compound & space group & method & volume [Å³/atom] \\
\hline
SnCuCs2TeSe3 & Cm & MACE-MPA-0 (machine-learned potential) & 35.9 \\